{"formula": "gaseous ScMe", "case": "name: methylscandium", "xc": "binary-encounter-Bethe (BEB) theory on Hartree-Fock orbitals with an ωB97M-V threshold", "remark": "not checked against measurements; its ionization threshold is unsure; spin-contaminated", "total ionization cross section at an incident electron energy of 8 eV [Å²]": 1.08, "total ionization cross section at an incident electron energy of 10 eV [Å²]": 2.08, "total ionization cross section at an incident electron energy of 12 eV [Å²]": 3.06, "total ionization cross section at an incident electron energy of 15 eV [Å²]": 4.30}
{"formula": "gaseous IrCp(CO)(PMe3)", "case": "name: carbonyl(cyclopentadienyl)(trimethylphosphine)iridium", "xc": "binary-encounter-Bethe (BEB) theory on G0W0 levels//ωB97X-D3(BJ)", "remark": "not checked against measurements", "total ionization cross section at an incident electron energy of 8 eV [Å²]": 0.606, "total ionization cross section at an incident electron energy of 10 eV [Å²]": 2.22, "total ionization cross section at an incident electron energy of 12 eV [Å²]": 4.27, "total ionization cross section at an incident electron energy of 15 eV [Å²]": 8.21, "total ionization cross section at an incident electron energy of 20 eV [Å²]": 16.2, "total ionization cross section at an incident electron energy of 30 eV [Å²]": 27.3}
{"formula": "gaseous Sc(OMe)", "case": "name: methoxoscandium", "xc": "binary-encounter-Bethe (BEB) theory on G0W0 levels//ωB97X-D3(BJ)", "remark": "not checked against measurements", "total ionization cross section at an incident electron energy of 8 eV [Å²]": 1.08, "total ionization cross section at an incident electron energy of 10 eV [Å²]": 2.06, "total ionization cross section at an incident electron energy of 12 eV [Å²]": 2.97, "total ionization cross section at an incident electron energy of 15 eV [Å²]": 4.22, "total ionization cross section at an incident electron energy of 20 eV [Å²]": 6.15, "total ionization cross section at an incident electron energy of 30 eV [Å²]": 8.46}